{"compound": "orthorhombic Tl2Ba2CuO6", "space_group": "Cmce", "system": "biaxial ε_∥ = -2.4%, (001) plane", "method": "PBE", "first-shell Tl bond distance (max.) [Å]": 2.085}